## YRuP (P-62m)
DFT-r2SCAN results
position of the reflectivity dip: 530 nm
reflectance at the dip: 43 %